Task: estimate the rev-vdW-DF2 result for Cu (Fm-3m).
Answer: nearest-neighbor Cu-Cu distance 2.551 angstrom